Computed values

P21/m AuAl(010) with a flat, clean surface, 160 Å² surface cell, cell with β = 92°; DFT (r2SCAN); percentage change in the first interlayer spacing on relaxation: -12.6 %
Al/Ti-terminated D022 Al3Ti(001) with a flat, clean surface, primitive surface cell; DFT (r2SCAN); percentage change in the first interlayer spacing on relaxation: -0.8 %
Al/Sc-terminated L12 Al3Sc(210) with a flat, clean surface, primitive surface cell; DFT (r2SCAN); percentage change in the first interlayer spacing on relaxation: -21.3 %